Simulation summary

Crystal & Symmetry & System & Theory & Remark & Result \\
\hline
(001)-oriented layered perovskite Sr2VO4 surface & - & 12.6 Å thin film & PBEsol & - & surface energy γ 0.68 J/m2 \\
(010)-oriented ordered In0.8Ga0.2P0.8As0.2 surface & Cm, no. 8 & 6.2 Å thin film & SCAN & - & calculated Eg^dir 0.933 eV \\
ferroelectric LiNbO3 & R3c, no. 161 & neutral point defect Li_Nb, 40-site supercell, all Δμ = 0 relative to the elemental phases & PBEsol & doubtful: it includes the strain energy of another functional's geometry & energy of formation 12.59 eV \\
In2O3 & Pbcn & (010) surface, 11.0 Å film & r²SCAN & - & mean NN distance 2.111 angstrom; height difference between the highest and lowest nuclei in the film 10.48 angstrom; min. internuclear distance 2.012 angstrom \\